formula, space group, system, functional, remark, result
LaRu2GeSi, "I4mm, tetragonal", "(100) face, 6.3 Å thick film", DFT-HSE06, -, DOS within ~0.2 eV of EF 0.495 states/eV per atom
Y5ScAl4, "P4/mmm, tetragonal", "(110) face, 5.0 Å thick film", HSE12, doubtful, DOS within ~0.2 eV of EF 0.540 states/eV per atom
BaRhPdSb2, -, "(100) film, thickness ≈ 9 Å, indices referred to the ordered cell, Ni substituted for the outermost Rh", DFT-PBEsol, doubtful, DOS within ~0.2 eV of EF 0.612 states/eV per atom
W2B3, "Imm2, orthorhombic", "(100) face, 7.6 Å thick film", N12, -, DOS within ~0.2 eV of EF 0.327 states/eV per atom
SrNi2Si2, "I4/mmm, tetragonal", "(101) face, 3.7 Å thick film", DFT (LDA), doubtful, DOS within ~0.2 eV of EF 0.582 states/eV per atom
Nb2CrMn, "Fm-3m, cubic", "(110) face, 10.8 Å thick film", DFT-r2SCAN, -, DOS within ~0.2 eV of EF 0.672 states/eV per atom; spin polarisation in the vicinity of the Fermi level -38.20 %; highest spin moment of any atom 3.184 μ_B
BaIn2Ga, "Amm2, orthorhombic", -, DFT-r2SCAN, doubtful, DOS within ~0.2 eV of EF 0.385 states/eV per atom
IrZnIn2, "P63/mmc, hexagonal", "(0001) face, 8.6 Å thick film", optB88-vdW, -, DOS within ~0.2 eV of EF 0.479 states/eV per atom
Hf6PtP2, P-62m, "(10-10) surface, 12.7 Å film", WC, -, DOS within ~0.2 eV of EF 0.898 states/eV per atom
Ba3Sr, Cmcm, "(001) surface, 10.3 Å film", DFT-r2SCAN, -, DOS within ~0.2 eV of EF 1.268 states/eV per atom
TiV4Cr, "C2/m, monoclinic", "(010) face, 4.1 Å thick film", DFT-PBEsol, -, DOS within ~0.2 eV of EF 1.613 states/eV per atom
Au3In4Sn2, "I-4m2, tetragonal", "(100) face, 7.0 Å thick film", DFT-PBEsol, doubtful, DOS within ~0.2 eV of EF 0.483 states/eV per atom
AuAgCuIn3, "C2/m, monoclinic", "(110) face, 14.1 Å thick film", DFT-PBEsol, -, DOS within ~0.2 eV of EF 0.361 states/eV per atom
VMo4Ge3, I4/mcm, "(101) surface, 6.5 Å film", DFT-HSE06, -, DOS within ~0.2 eV of EF 0.414 states/eV per atom
Y5Te, "P4/mmm, tetragonal", "(110) face, 13.4 Å thick film", HISS, -, DOS within ~0.2 eV of EF 1.093 states/eV per atom
IrCo4, "I4/mmm, tetragonal", "(001) face, 8.5 Å thick film", DFT-PBEsol, -, DOS within ~0.2 eV of EF 1.480 states/eV per atom; spin polarisation in the vicinity of the Fermi level -29.45 %; highest spin moment of any atom 1.900 μ_B